Computed values

ordered MgTe0.2Se0.8 (space group #71), +1% biaxial strain in the (100) plane by CHGNet 0.3.0 (machine-learned potential) -> volume 22.3 Å3/atom
NiPdSi2 (space group #11), at 6 GPa by HSE06 hybrid DFT -> near-Fermi-level density of states (DOS, window half-width ≈ 0.2 eV) 0.245 states/eV per atom
MgCdZn2Te4 (space group Amm2) by EV93 -> CBM effective mass 0.14 m_0
GaGeS3 (space group P-31m) by vdW-DF3-opt2 -> CBM effective mass 0.15 m_0